{"formula": "TaN", "sg": "P-6m2", "case": "random vacancies on the N sublattice, N-site fraction 24%, overall site fraction 11.8/100", "xc": "r2SCAN on PBEsol geometries", "Fermi-level DOS per atom [states/(eV atom)]": 0.26}
{"formula": "gas-phase reaction GeMe3(NEt2) → GeMe3(NHEt) + C2H4", "xc": "ωB97M-V//PBE0-D3(BJ)", "remark": "not checked against measurements", "reaction enthalpy at 298 K [kJ/mol]": 73.3, "ΔG_r at 298 K and 1 bar [kJ/mol]": 22, "ΔG_r at 500 K and 1 bar [kJ/mol]": -13, "ΔG_r at 700 K and 1 bar [kJ/mol]": -47}
{"formula": "hydroxylated m-HfO2(001) slab with 7.6 bridge-bonded OH per nm² of surface", "case": "C atom (in C5H7O2; bonded to O and 2 C; one of 2 alike) of reacted acetylacetone (enol) (split into C5H7O2 (on Hf) and H (on O)), adsorbed at an areal density of 0.95/nm²", "xc": "r2SCAN ΔSCF on r2SCAN+rVV10 geometries", "remark": "its lab check passed, but had no case like this; other products may be lower", "C 1s core ionization energy (relative to the vacuum level of the surface with no adsorbate, calibrated using one experimental peak) [eV]": 291.86}
{"formula": "a-InGaO (In:Ga = 1:1)", "case": "In atom (bonded to 5 O at 2.05 to 2.29 Å), defect-free quenched configuration #2", "xc": "HSE06 on r2SCAN geometries", "remark": "such values missed their lab check, which had only other elements; a learned potential made the glass; the sign means little, as η is near 1", "¹¹⁵In quadrupole coupling C_Q (eQV_zz/h) [MHz]": -270}
{"formula": "reaction Al(CH3)(Cp)* → Al(Cp)* + CH3* on Al-terminated γ-TiAl(110)", "xc": "harmonic transition-state theory on r2SCAN+rVV10//rev-vdW-DF2", "remark": "the same calculation in rev-vdW-DF2 missed its lab check on barriers; the slab's lower magnetic state isn't used", "log10 of the rate constant of the forward reaction in s⁻¹ at 200 °C": 11.7, "log10 of the rate constant of the forward reaction in s⁻¹ at 300 °C": 11.8, "log10 of the rate constant of the forward reaction in s⁻¹ at 400 °C": 11.9, "log10 of the reverse rate coefficient in s⁻¹ per surface site at 300 °C, for unit coverages of the reacting species": 10.8}
{"formula": "Ru", "sg": "P63/mmc", "xc": "RPBE on rescaled r2SCAN geometries", "remark": "not checked against measurements", "area-normalized bulk ballistic conductance G_bal/A along [11-20] at 300 K [×10¹⁵ S/m²]": 1.43}
{"formula": "rutile SnO2", "sg": "P42/mnm", "case": "substitutional P impurity at the Sn site (PSn), charge state +1", "xc": "DFT-PBEsol", "smallest eigenvalue of the on-site force-constant matrix of P [eV/Å²]": 15.6, "on-site force constant of P along the intermediate principal axis [eV/Å²]": 23.0, "on-site force constant of P along the stiffest direction [eV/Å²]": 28.6}
{"formula": "HfO2 in the polar orthorhombic Pca2_1 structure with Ca replacing 3.12% of the cations and O vacancies on 1.56% (compensating) and 1.56% (uncompensated) of the O sites", "case": "0 GPa, Hf31CaO62 quasirandom supercell, single configuration", "xc": "DFT-r2SCAN", "remark": "not checked against measurements", "a [Å]": 5.246, "lattice constant b [Å]": 5.030, "unit-cell dimension along the c axis [Å]": 5.072}
{"formula": "Al", "sg": "Fm-3m", "case": "in tension along [110], other stresses relaxed", "xc": "DFT-r2SCAN", "lateral strain ε_lat parallel to [001] at 1% axial extension [%]": -0.4, "lateral strain ε_lat parallel to [001] at 2.5% axial extension [%]": -0.9, "lateral strain ε_lat parallel to [001] at 5% axial extension [%]": -1.8, "lateral strain ε_lat parallel to [001] at 7.5% axial extension [%]": -2.8, "lateral strain ε_lat parallel to [001] at 10% axial extension [%]": -4.0, "lateral strain ε_lat parallel to [001] at 12.5% axial extension [%]": -5.3}
{"formula": "clean (111) surface of iridium", "case": "C atom (in C6H14NSi; bonded to 3 H and C; one of 4 alike) of reacted SiH3(NiPr2) (split into C6H14NSi (on Ir) and 3 × H (on Ir)), adsorbed at an areal density of 0.98/nm²", "xc": "r2SCAN ΔSCF on r2SCAN+rVV10 geometries", "remark": "not checked against measurements; other products may be lower; the hole is probably overscreened in this small cell; a charge-transfer final state, so the main line may lie higher", "C 1s CLS (reference: C bonded to 3 H and C in SiH3(NiPr2) gas, adsorbate-free surface WF added) [eV]": -0.06, "final-state contribution ΔE_final to the C 1s BE shift from C bonded to 3 H and C in gaseous SiH3(NiPr2) (vacuum-referenced by adding the adsorbate-free surface's work function) [eV]": -1.35}
{"formula": "amorphous InGaZnO_x (In/Ga/Zn molar ratio 2/2/1)", "case": "In atom (bonded to 5 O; 3.06 Å from the defect) at interstitial H (charge -1; as a hydroxyl; nearest metals Zn at 2.4 Å, In at 2.7 Å, In at 2.8 Å, Ga at 2.9 Å and In at 3.1 Å)", "xc": "DFT-r2SCAN", "remark": "not checked against measurements; a learned potential made the glass; metals trap two of the electrons, and in HSE06 such forms are almost never as stable as charge +1; without the cell's charged background, about 0.2 eV higher per unit of positive charge; with the core hole its sign may differ", "initial-state indium 1s core-electron binding energy minus its mean value in the film without defects [eV]": -0.25, "In 1s binding energy shift without final-state effects, relative to the same atom in the absence of the defect [eV]": -0.04}
{"formula": "amorphous InGaZnO_x (In/Ga/Zn molar ratio 2/1/2)", "case": "Ga atom (bonded to 4 O at 1.78 to 1.86 Å), defect-free quenched configuration #4", "xc": "DFT-r2SCAN", "remark": "such values missed their lab check; a learned potential made the glass", "⁷¹Ga quadrupole coupling constant (C_Q) [MHz]": -15.6, "electric-field-gradient (EFG) asymmetry η": 0.86}
{"formula": "reaction Mo((CH3)3CN)2(N(CH3)2)(NH2)* → Mo((CH3)3CN)2(N(CH3)2)* + NH2* on Mo/N-terminated β-Mo2N(001)", "xc": "harmonic transition-state theory on r2SCAN+rVV10//rev-vdW-DF2", "remark": "the same calculation in rev-vdW-DF2 missed its lab check on barriers; the program warned about an electronic state", "log10 of the rate constant of the forward reaction in s⁻¹ at 200 °C": 2.0, "log10 of the rate constant of the forward reaction in s⁻¹ at 300 °C": 4.0, "log10 of the rate constant of the forward reaction in s⁻¹ at 400 °C": 5.4, "log10 of the reverse rate coefficient in s⁻¹ per surface site at 300 °C, for unit coverages of the reacting species": 9.0}
{"formula": "amorphous In-Ga-Zn oxide (In:Ga:Zn = 5:1:6)", "case": "In atom (neighbours O at 2.11, 2.15, 2.16, 2.17, 2.25 and 2.29 Å; nearest metal Zn at 2.95 Å), defect-free, quenched sample 2", "xc": "LAK ΔSCF on r2SCAN geometries", "remark": "not checked against measurements; a learned potential made the glass", "In 3d core-level binding energy shift relative to the In average in the defect-free film [eV]": -0.06}
{"formula": "InSb", "sg": "F-43m", "case": "1/2[1-10](110) slip", "xc": "LDA on r2SCAN geometries", "remark": "not checked against measurements", "γ_us (normal relaxation only) [mJ/m²]": 735}
{"formula": "otherwise hydrogen-terminated Si(110) surface", "case": "reaction Si2H6(g) → SiH3* + SiH3* (dissociative adsorption) at two top atoms that surface each other across a trough (bare Si and bare Si), 1.25 nm² supercell", "xc": "transition-state theory on RPBE//r2SCAN+rVV10", "remark": "r2SCAN+rVV10 missed its lab check on barriers; a barrierless path may exist", "log10(rate/s⁻¹) per free site from the gas at 1 Torr, 400 °C": -5.1, "log10(rate/s⁻¹) per free site from the gas at 1 Torr, 600 °C": -3.3, "log10(rate/s⁻¹) per free site from the gas at 1 Torr, 800 °C": -2.1, "log10(rate/s⁻¹) per free site from the gas at 1 Torr, 1000 °C": -1.3}